When sulfur at the nitrogen position paired with a vacancy on the aluminum sublattice in wurtzite aluminium nitride (P6$_{3}$mc) (charge +1, spin 3/2, about Cs symmetry, nucleus: N with 4 Al at 1.89 Å, 2.87 Å from the atom with the most spin, mean of 2 alike) is calculated with HSE06 hybrid DFT (remark: the ground state is unsure), the a$_{iso}$(¹⁴N) is 1.41 MHz, the axial part b of the ¹⁴N hyperfine interaction (A∥ = a$_{iso}$ + 2b) is 0.78 MHz, the C$_{Q}$(¹⁴N) is 0.12 MHz, the electric field gradient asymmetry parameter is 0.82, the net spin within the atom's Voronoi cell is 0.039 electrons and the N$_{s}$↑ − N$_{s}$↓ in the atom's PAW sphere is 0.002 electrons.